Simulation summary

crystal, symmetry, system, method, remark, result
SrGa2, P6/mmm, "+1.6% uniaxial strain along [1-100], other dimensions held", r²SCAN, -, density of states N(E) averaged over approximately E_F ± 0.2 eV 0.394 states/eV per atom; average band velocity magnitude at E_F 5.911 10⁵ m/s; total energy per atom referenced to zero strain 2.343 meV per atom; uniaxial stress σ (positive in tension) 1.880 GPa
HfZrSn2Se8, -, "sheet, +3% biaxial strain in its plane", LDA, doubtful, density of states N(E) averaged over approximately E_F ± 0.2 eV 0.210 states/eV per atom
Mn3S2Te, #156, -, GGA-PBE, not the ground state, density of states N(E) averaged over approximately E_F ± 0.2 eV 0.460 states/eV per atom; degree of spin polarisation around E_F -53.79 %; largest on-site spin moment 4.202 Bohr magnetons
Ta2Nb3C5, Immm, +1.5% uniaxial strain along [100], GGA-PBEsol, -, density of states N(E) averaged over approximately E_F ± 0.2 eV 0.347 states/eV per atom; total energy per atom referenced to zero strain 3.924 meV per atom; uniaxial stress σ (positive in tension) 7.623 GPa